Within HSE06 on r²SCAN+rVV10 geometries, a substrate-free ZrO2 film with a thickness of 6 cation layers, cut parallel to the (011) plane of the polar Pca21 crystal (polar axis along c, clean surfaces) (remark: this method missed its lab check; it may have no barrier to the lower form; only metastable; the k-mesh can miss a band edge) is found to have an ionisation potential from the bulk valence band maximum at the positively polarised face of 6.62 eV and a bulk-referenced ionization potential of the negatively polarized surface of 7.79 eV.